Simulation summary

At the M06-SX level, tetragonal SrZnBiSb (I4/mmm) shows a calculated energy band gap of 0.00 eV.